Simulation summary

r2SCAN meta-GGA run on O vacancy next to 2 substitutional N on 2 neighboring O sites, near the interface of amorphous HfO₂ on amorphous In₂O₃, z = 5.4 Å into amorphous HfO₂, with z = 0 at interface 1 (remark: one site in one model; a metastable level in HSE06; a nearby site is lower; a lower state of another sort isn't counted; the same calculation in HSE06 missed its lab check) finished: E(+1/0) − EV, with EV of amorphous In₂O₃ = 0.71 eV